{"formula": "F occupying the oxygen site in a-InGaZnO₄ cooled from the melt at 3 K/ps", "case": "charge +1, as a fluoride ion, with F bonded to Ga at 1.93 Å, Zn at 2.08 Å, In at 2.43 Å, In at 2.54 Å", "xc": "DFT (r2SCAN)", "remark": "a learned potential made the glass", "highest harmonic wavenumber of the defect's atoms, with the host held [cm-1]": 394, "Bader charge of that F [e]": -0.81}